TiTa2Mo6 (space group P-31m); HSE12s; electronic DOS in a window of about ±0.2 eV centered on the Fermi energy 0.554 states/eV per atom
Sc3Co2Pd (space group P4/mmm); LDA; electronic DOS in a window of about ±0.2 eV centered on the Fermi energy 0.733 states/eV per atom; spin polarisation in the vicinity of the Fermi level 1.20 %; maximum local spin moment 0.207 μ_B
LaScP (space group I4/mmm); r2SCAN; electronic DOS in a window of about ±0.2 eV centered on the Fermi energy 1.187 states/eV per atom
Cs2TaBr6 (space group P-3m1); PBEsol; electronic DOS in a window of about ±0.2 eV centered on the Fermi energy 1.007 states/eV per atom; G_VRH 6.03 GPa; modulus of elasticity (Hill average) 15.53 GPa; elastic stiffness coefficient c11 29.34 GPa; elastic stiffness coefficient c12 9.79 GPa; elastic stiffness coefficient c13 4.37 GPa